Computed values

| compound | system | functional | remark | quadrupole coupling C_Q of ¹¹⁵In [MHz] | field-gradient asymmetry η |
|---|---|---|---|---|---|
| a-InGaZnO4 (cooling rate 3 K/ps) | In atom (with a share of the trapped electrons; neighbours O at 2.21, 2.26, 2.39, 2.40 and 2.40 Å; nearest metal Ga at 3.07 Å; 1.78 Å from the defect) at an O vacancy (charge 0; the missing O was bonded to 3 In and 1 Zn; nearest metals Zn at 1.7 Å, In at 1.8 Å, In at 2.6 Å, In at 3.1 Å and In at 3.3 Å) | DFT-r2SCAN | such values missed their lab check, which had only other elements; a learned potential made the glass | -208 | 0.48 |